Calculated properties

Formula, Symmetry, Case, Method, Result
Cr2Co, "I4/mmm, tetragonal", "Mn_Co defect, 1 in 9", v2-sregTM, average DOS within approximately ±0.4 eV of the Fermi level 0.896 states/eV per atom; near-EF spin polarization -5.96 %; largest local spin magnetic moment μ_spin 1.176 μ_B
Y5AgZn2, "Fmmm, orthorhombic", "Cd_Zn defect, 1 in 8", HISS, average DOS within approximately ±0.4 eV of the Fermi level 0.788 states/eV per atom
Mg2Pt5P2, "P4/mmm, tetragonal", -, HSE06 hybrid DFT, average DOS within approximately ±0.4 eV of the Fermi level 0.172 states/eV per atom
Co2HfSi2, "I4/mmm, tetragonal", "Ir_Hf defect, 11.1% Ir", HISS, average DOS within approximately ±0.4 eV of the Fermi level 0.267 states/eV per atom
TiMo3Se3Te5, P1, "neutral Ti-on-Mo antisite (next to 1 Se and 5 Te), 24-atom cell", DFT-LDA, average DOS within approximately ±0.4 eV of the Fermi level 0.662 states/eV per atom
TaVW4Mo2, P-4m2, -, optPBE-vdW, average DOS within approximately ±0.4 eV of the Fermi level 0.470 states/eV per atom
InAl5N5As, Cm, -, GGA-PBEsol, average DOS within approximately ±0.4 eV of the Fermi level 0.087 states/eV per atom
Ba2Pt4Ga3Sb, C222, "neutral Sb-on-Pt antisite (site 1 of 3), 30-atom cell", r2SCAN+rVV10, average DOS within approximately ±0.4 eV of the Fermi level 0.386 states/eV per atom